Simulation summary

- TaCoRh₂ (P4/mmm): r2SCAN average Bader volume per Ta atom 12.4 Å3, average Bader volume per Co atom 11.4 Å3, average Bader volume per Rh atom 15.9 Å3
- C22H28Br2N4O2PtS2 (P-1): r²SCAN+rVV10 unsigned quadrupole coupling constant (QCC) of S 31.1 MHz, S NQR frequency ν_NQR (highest line) 15.8 MHz, principal EFG component Vzz at the Br site 45.3 ×10²¹ V/m², quadrupole asymmetry parameter for bromine 0.28, unsigned quadrupole coupling constant (QCC) of Br 338 MHz, Br NQR frequency ν_NQR (highest line) 171 MHz
- MnGeO4 (I41md): r²SCAN+U calculated band gap Eg 1.4 eV
- Sr2MnMoN4 (Pmmn): r2SCAN electron effective mass m* 1.10 m_e
- MnPd₁₄Al (P4/mmm): r2SCAN 3d orbital population per Mn atom (occupied states) 5.4, mean energy of the filled manganese 3d states measured from the Fermi level -2.93 eV, 4d orbital population per Pd atom (occupied states) 9.3, mean energy of the filled palladium 4d states measured from the Fermi level -2.60 eV, 3p orbital population per Al atom (occupied states) 2.0, mean energy of the filled aluminum 3p states measured from the Fermi level -3.94 eV
- NaMg₂InF₈ (Cmmm): r²SCAN with spin–orbit coupling valence-band spin splitting 0.00 meV, spin-splitting coefficient αVB 0.00 eV Å, SOC-induced conduction-band spin splitting 0.00 meV, spin-splitting coefficient α for conduction electrons 0.00 eV Å
- Er₂Co(SO₄)₂(TeO₃)₂ (P1̄): r²SCAN+U (remark: 4f levels left out) E_hull 0.0 meV per atom, ρ 5.54 g/cm^3, M_tot (excl. 4f) 3 μB per formula unit, formation energy with SOC -2.147 eV atom⁻¹
- Mo₂Rh₃Ir₃ (Pm): r2SCAN imaginary part of the dielectric constant due to interband transitions at 3 eV 41, imaginary part of the dielectric constant due to interband transitions at 5 eV 9.7